Computed values

compound  symmetry  system  theory  remark  result
gas-phase dissociative ionization e⁻ + AlCl3(NMe3) → AlCl2(NMe3) + Cl⁺ + 2 e⁻  -  -  r2SCAN-D4//ωB97X-D3(BJ)  not checked against measurements  0 K thermochemical threshold energy 18.32 eV
gas-phase dissociative ionization e⁻ + GeMe2Br2 → GeMe2Br + Br⁺ + 2 e⁻  -  -  PBE0-D3(BJ)//ωB97X-D3(BJ)  not checked against measurements  0 K thermochemical threshold energy 15.36 eV
trimethylsilylated amorphous SiO₂ (2.1 OSi(CH3)3 nm⁻², 2.1 OH nm⁻²)  -  etch step (*O)3Si(OH) + H2O(g) → (*O)2Si(OH)2 + *OH (H2O breaking the Si-O back bond), surface Si with pre-reaction bonds to O of 1.60, 1.61, 1.62 and 1.65 Å, of which the 1.65 Å one breaks, lateral cell area 1.45 nm²  r2SCAN+rVV10  not checked against measurements; one patch of a glass that a learned potential made; one site of one small amorphous model  binding energy of the reactant to the surface (negative if bound) -0.59 eV; reaction energy from separated reactants to product -0.13 eV; reaction energy from separated reactants to product at the most favorable site found -0.20 eV
initially clean m-HfO₂(001) with 2.8 HF/nm² adsorbed (rearranged structure)  -  reaction HF(g) → HF(surface, split or whole), 1.05 nm² supercell  rev-vdW-DF2//r2SCAN+rVV10  not checked against measurements; a rebuilt layer, which a real surface needn't reach  mean energy of reaction for building up this coverage from zero -2.26 eV; average ΔE of reaction over the coverage range from 0.9 per nm² to the present coverage -2.06 eV
B₂H₆ on the hydroxylated (0001) face of alpha-phase Al₂O₃ bearing 15.3 bridging OH nm⁻²  -  molecularly adsorbed at 0.73 per nm²  rev-vdW-DF2//r2SCAN+rVV10  not checked against measurements  E_ads (negative for stable adsorption) -0.38 eV
gaseous Zn(O2CH)  -  name: (formato)zinc  binary-encounter-Bethe (BEB) theory on Hartree-Fock orbitals with an ωB97M-V threshold  not checked against measurements  total ionization cross section at an incident electron energy of 70 eV 6.93 Å²; total ionization cross section at an incident electron energy of 100 eV 7.12 Å²; total ionization cross section at an incident electron energy of 200 eV 6.30 Å²; total ionization cross section at an incident electron energy of 500 eV 4.18 Å²; total ionization cross section at an incident electron energy of 1000 eV 2.70 Å²
second intermediate along the pathway by which H₃PO₄ breaks the Ge–O bond of GeCl₃-OGeH₃ (a cluster representing GeO₂) in water  -  3 further explicit waters, etchant at 1 mol/L, associative path; at this point: adduct  B3LYP-D4/C-PCM  -  Ge–O distance to the leaving group 1.975 angstrom
the gas-phase dissociative electron attachment e⁻ + InBr2 → InBr⁻ + Br  -  -  PBE0-D3(BJ)//ωB97X-D3(BJ)  not checked against measurements  0 K thermochemical threshold energy 0.94 eV
gas-phase reaction HfCl4 + Si(OH)(NH2)3 → Hf(OSi(NH2)3)Cl3 + HCl  -  second reactant: a molecular model of a silanol on nitride; surface modeled: silicon nitride  ωB97X-D3(BJ)  the new group bends back onto the metal, which a surface may not allow  Hf-O bond length in the first product (bond formed by the reaction) 1.96 angstrom; Mayer bond order (MBO) of the newly formed Hf–O bond in the first product 1.05; Hirshfeld partial charge on the Hf atom of the first product 0.66 e
the aqueous cleavage of the Ge-O bond of Ge(OH)3-OGeH3 (a cluster model of GeO2) by acid hydrolysis with H3O⁺  -  3 further explicit waters, etchant at 1 mol/L, an alternative to the lowest path found, associative path  PBE0-D3(BJ)/SMD//B3LYP-D4  this method missed its lab check; probably too high, as the hydronium must stay beside the bond  Gibbs energy of activation at 25 °C taken as the largest increase from the reactants or any preceding minimum 53.2 kJ/mol
3C-SiC  F-43m  Bi on Si's site, charge +1  r2SCAN + T-matrix  not checked against measurements; the defect's scattering is probably a little low; a weak resonance can come from the cell's size  ν_res for phonon scattering 3.5 THz
TiN  Fm3̄m  Au replacing Ti  PBEsol on r2SCAN geometries  not checked against measurements  E_sol(Au), μ_Au = E_bulk(Au), μ_Ti = E_bulk(Ti) 8.51 eV
an isolated pair of neutral Rb and Y atoms  -  lowest electronic state found  scalar-relativistic r2SCAN  -  relative energy E_rel of the second-lowest vs. the lowest electronic configuration found at 1.8 Å 0.07 eV; relative energy E_rel of the second-lowest vs. the lowest electronic configuration found at 2 Å 0.17 eV; relative energy E_rel of the second-lowest vs. the lowest electronic configuration found at 2.2 Å 0.38 eV; relative energy E_rel of the second-lowest vs. the lowest electronic configuration found at 2.4 Å 0.50 eV; relative energy E_rel of the second-lowest vs. the lowest electronic configuration found at 2.6 Å 0.52 eV; relative energy E_rel of the second-lowest vs. the lowest electronic configuration found at 2.8 Å 0.48 eV
clean W(110)  -  C atom (bonded to H, N and C) of intact adsorbed pyridine, surface coverage 0.88 nm⁻²  r2SCAN ΔSCF on r2SCAN+rVV10 geometries  its lab check passed, but had no case like this  binding energy of the C 1s photoemission line (zero at the Fermi level, calibrated using one measured line) 285.17 eV
Mo(110)-(2×1) with 0.5 ML of O in threefold hollow sites  -  Si atom (bonded to H and 3 C) of intact adsorbed SiHMe3, surface coverage 0.89 nm⁻²  r2SCAN on r2SCAN+rVV10 geometries  at best metastable, as a reacted form is lower  Bader atomic charge q(Si) in the electronic ground state 2.72 e; Bader charge of Si with the core hole (hole charge included) 1.62 e; core-hole-induced increase in the adsorbate's Bader electron count (overestimates CT) 0.47
aqueous-phase rupture of the Si–O linkage by the HF/H₃O⁺ pair in titanium silicate modeled as the cluster Si(OH)₃-OTi(OH)₃  -  3 extra explicit H2O, [preassociated etchant] = 1 M, associative mechanism  PBE0-D3(BJ)/SMD//B3LYP-D4  this method missed its lab check; the metal has fewer neighbors than in many solids, so may react far more easily than its film; the metal may hold too few waters; forms with a further bridge, which can be much lower, were left out  Gibbs energy of activation at 25 °C taken as the largest increase from the reactants or any preceding minimum 42.5 kJ/mol; base-10 logarithm of the per-bond Eyring rate in s⁻¹ at 25 °C and a pre-associated etchant concentration of 1 mol L⁻¹ 5.3
oxygen-vacancy–nitrogen complex near the interface of an amorphous Al₂O₃ film on amorphous InGaZnO₄  -  5.1 Å from interface 1 on the amorphous Al₂O₃ side  HISS  one site in one model; not checked against measurements  Eb(N) at constant q = +1 (vs. free N atom, Eb > 0 means bound) 4.27 eV; Eb(N) at constant q = 0 (vs. free N atom, Eb > 0 means bound) 6.22 eV
m-ZrO₂  -  vacancy–Si defect pair (V_O–Si_Zr), q = +2, 4-fold and 3-fold coordinated O sites, host O–Zr bond lengths 2.15–2.27 Å and 2.05–2.16 Å, respectively  r²SCAN  -  Bader atomic charge at a single Zr site (distance to defect centre: 2.9 Å) 2.65 e; Bader atomic charge at a single O site (distance to defect centre: 3.0 Å) -1.32 e; average Bader charge of 2 O atoms 3.1 Å from the defect center -1.37 e; Bader atomic charge at a single Zr site (distance to defect centre: 3.2 Å) 2.65 e; Bader atomic charge at a single Zr site (distance to defect centre: 3.4 Å) 2.63 e; average Bader charge of 3 O atoms 3.5 Å from the defect center -1.31 e
aqueous cleavage of the In-O bond of In(OH)2(H2O)-OGa(OH)2(H2O) (a cluster model of an oxide of In, Ga, Zn or Sn, such as IGZO or ITO) by H3PO4  -  plus 3 explicit H2O, etchant conc. 1 M, route beginning with attachment of the incoming group to the metal  LC-ωPBE-D3(BJ)/SMD//B3LYP-D4  this method missed its lab check; the change with temperature is unreliable; the metal has fewer neighbors than in many solids, so may react far more easily than its film; the metal may hold too few waters; ωB97M-V's barriers on metals are below measured ones; forms with a further bridge, which can be much lower, were left out  log10 k (Eyring, per bond, k in s⁻¹, 80 °C, 1 M etchant) 6.2; log10 k (Eyring, per bond, k in s⁻¹, 160 °C, 1 M etchant) 7.4
non-crystalline In–Ga–Zn oxide with [In]:[Ga]:[Zn] = 1:1:4  -  O atom (neighbours Ga at 1.86 Å (which has 4 O), Zn at 1.94 Å (4 O), In at 2.21 Å (5 O); 2.61 Å from the defect) at an O vacancy (charge +2; the missing O was bonded to 2 In and 2 Zn; nearest metals Zn at 2.4 Å, In at 2.4 Å, In at 2.4 Å, Zn at 2.9 Å and Zn at 3.4 Å)  LAK ΔSCF on r2SCAN geometries  not checked against measurements; a learned potential made the glass; without the cell's charged background, about 0.2 eV higher per unit of positive charge  O 1s core-level shift (CLS) from the mean O binding energy in the pristine film 0.68 eV
Ge–N bond cleavage in Ge(OH)₃-NH₂ (a cluster model of an oxidized germanium nitride surface) by OH⁻ in aqueous solution  -  3 extra explicit H2O, [etchant] = 1 M, associative pathway  LC-ωPBE-D3(BJ)/SMD//B3LYP-D4  this method missed its lab check  Gibbs free energy of the reactant complex relative to the separated reactants at 25 °C 5.8 kJ/mol; Gibbs energy of activation for TS1 measured from the separated reactants (Ge-O formation and H transfer, 25 °C) 33.8 kJ/mol; G(first intermediate, adduct) − G(separated reactants) at 25 °C 2.1 kJ/mol; relative Gibbs energy of TS2 (hydrogen transfer, 25 °C, separated reactants as zero) 19.7 kJ/mol; Gibbs free energy change from the separated reactants to the second intermediate, an adduct, at 25 °C 5.5 kJ/mol; ΔG‡ for H transfer via TS3 measured from the separated reactants at 25 °C 4.3 kJ/mol
O_Ti in TiSi(210) (Si/Ti-terminated, site depth 0.8 Å)  -  axes b < c < a, O relaxes off the site  RPBE on rescaled rev-vdW-DF2 geometries  the same calculation in rev-vdW-DF2 missed its lab check on pure metals; metastable, as the impurity lies over 1 eV lower away from the site  E_f(O_Ti) referenced to H₂O(g) − H₂(g) and solid Ti 2.51 eV; energy of segregation from the corresponding site 5.1 Å deep to this site (negative if favorable) -1.16 eV
Ti2AlN  P63/mmc  Ru migration by the interstitial mechanism  r²SCAN  -  Ru magnetic moment in the lowest-energy configuration 0.0 μ_B; defect relaxation volume in the ground state 11.7 Å^3; closest Ru-Al contact in the lowest-energy structure 2.27 angstrom; closest Ru-Ti contact in the lowest-energy structure 2.56 angstrom
Si₀.₅Ge₀.₅(100)-(2×1), with one F on each dimer atom  -  etch step (*Si)SiF3 → *SiF + SiF2(g) (SiF2 leaving; once the site has reacted with 2 F2), initial bond lengths of one Si at the site: Si–F 1.56, 1.59 and 1.60 Å, Si–Si 2.34 Å, 1.22 nm² surface cell  rev-vdW-DF2//r2SCAN+rVV10  r2SCAN+rVV10 missed its lab check on desorption; one random arrangement of the alloy  ΔEr for forming the separated products 2.09 eV
tetragonal (P42/nmc) ZrO2 with Si on 12.5% of the cation sites, with the dopants filling adjacent cation planes in turn, normal to the polar phase's b axis  -  stress-free, Zr28Si4O64 cell  r2SCAN+rVV10  -  cell volume normalized per cation site 32.57 Å^3
SiH3(NMe2) adsorbed on bare GaAs(110)  -  molecularly adsorbed at 0.74 per nm²  r2SCAN+rVV10  -  sum of the net atomic Bader charges over the adsorbate 0.06 e; vacuum level shift upon adsorption -0.78 eV
amorphous InGaZnO4 (cooled at 270 K/ps)  -  Ga atom (bonded to 4 O; 3.33 Å from the defect) at interstitial H (charge +1; as a hydroxyl; nearest metals Zn at 2.5 Å, In at 2.8 Å, In at 2.8 Å, Ga at 3.0 Å and In at 3.1 Å)  HSE06 on r2SCAN geometries  such values missed their lab check; a learned potential made the glass  quadrupole interaction constant C_Q of the ⁷¹Ga nucleus 19.2 MHz
ZnO  P6₃mc  cubic stacking inclusion, four layers thick, on (0001), for the two interfaces together  r²SCAN  not checked against measurements  planar fault energy 137 mJ/m²; unrelaxed fault energy 138 mJ/m²
amorphous oxide of In and Ga in the atomic ratio 1:2  -  O atom (bonded to 1 In and 2 Ga; to 1 In and 3 Ga without the defect; 2.09 Å from the defect) at an O vacancy (charge +2; the missing O was bonded to 1 In and 2 Ga; nearest metals Ga at 2.1 Å, In at 2.1 Å, Ga at 2.2 Å, Ga at 2.6 Å and Ga at 3.4 Å)  LAK on r2SCAN geometries  such values missed their lab check; a learned potential made the glass; includes a lasting rearrangement of the glass  oxygen-17 quadrupolar coupling C_Q 5.39 MHz
the aqueous cleavage of the Si-C bond of Si(CH2SiH3)2F-CH2SiH3 (a cluster model of SiC or SiCO) by water  -  3 further explicit waters, in pure water, associative path  PBE0-D3(BJ)/SMD//B3LYP-D4  this method missed its lab check  Gibbs energy of activation at 25 °C taken as the largest increase from the reactants or any preceding minimum 177.3 kJ/mol; log10 k (Eyring, per bond, k in s⁻¹, 25 °C, pure water) -18.3
P42/nmc Hf₀.₅Zr₀.₅O₂ containing 6.25 cation% Si and non-compensating O vacancies on 3.12% of the O sublattice  -  cell and ions relaxed to zero stress, single Hf₁₅Zr₁₅Si₂O₆₂ SQS cell  LDA  the same calculation in r2SCAN+rVV10 missed its lab check  direction-averaged clamped-strain static permittivity 35.4; minimum principal static dielectric constant (clamped, constant strain) 20.2; intermediate principal value of the clamped static dielectric tensor 37.5; ε_max^S (static, largest principal value) 48.3
N₂ on bare CoSi₂(111) terminated by a Si-Co-Si trilayer  -  molecularly adsorbed at 0.91 per nm²  r2SCAN+rVV10  not checked against measurements  E_ads (negative for stable adsorption) -0.44 eV